When the third transition state in the aqueous cleavage of the Si-As bond of SiH2(OH)-AsH2 (a cluster model of arsenic-doped silicon) by NH2O⁻ (3 further explicit waters, etchant at 1 mol/L, associative path; at this point: H transfer) is calculated with ωB97M-V/SMD//B3LYP-D4, the partial charge on the central Si from IAO population analysis is 1.34 e and the IAO charge q(As) of the leaving atom is -0.42 e.
When the third transition state for cleavage of the Si–Ge bond in the SiGe cluster model SiH3-GeH3 by NH2O⁻ in aqueous solution (3 further explicit waters, etchant at 1 mol/L, associative path; at this point: H transfer) is calculated with ωB97M-V/SMD//B3LYP-D4, the partial charge on the central Si from IAO population analysis is 1.02 e and the IAO charge q(Ge) of the leaving atom is -0.02 e.
When the fourth intermediate in the aqueous cleavage of the Si-Ge bond of SiF3-Ge(SiH3)3 (a cluster model of SiGe) by F⁻ (3 further explicit waters, etchant at 1 mol/L, associative path; at this point: with the bond broken and a new group on the center) is calculated with ωB97M-V/SMD//B3LYP-D4, the partial charge on the central Si from IAO population analysis is 2.06 e, the IAO charge q(Ge) of the leaving atom is -0.59 e and the Wiberg bond index (WBI) for the new Si-O bond is 0.67.
We ran ωB97M-V/SMD//B3LYP-D4 on the third intermediate in the aqueous cleavage of the Si-Si bond of SiF3-Si(OH)3 (a cluster model of silicon) by F⁻ (3 further explicit waters, etchant at 1 mol/L, associative path; at this point: with the bond broken and a new group on the center) and found that its partial charge on the central Si from IAO population analysis is 2.05 e, its IAO charge q(Si) of the leaving atom is 0.84 e and its Wiberg bond index (WBI) for the new Si-O bond is 0.69.
When the second intermediate of Si-Si bond cleavage by F⁻ in water, computed on the Si(SiH3)F2-SiH3 cluster model of silicon (2 further explicit waters, etchant at 1 mol/L, associative path; at this point: with the bond broken and a new group on the center) is calculated with ωB97M-V/SMD//B3LYP-D4, the partial charge on the central Si from IAO population analysis is 1.64 e, the IAO charge q(Si) of the leaving atom is -0.28 e and the Wiberg bond index (WBI) for the new Si-O bond is 0.37.
We ran ωB97M-V/SMD//B3LYP-D4 on the third transition state in the aqueous cleavage of the Si-Sb bond of Si(OH)3-SbH2 (a cluster model of antimony-doped silicon) by HF2⁻ (3 further explicit waters, etchant at 1 mol/L, associative path; at this point: H transfer) and found that its partial charge on the central Si from IAO population analysis is 2.00 e and its IAO charge q(Sb) of the leaving atom is -0.26 e.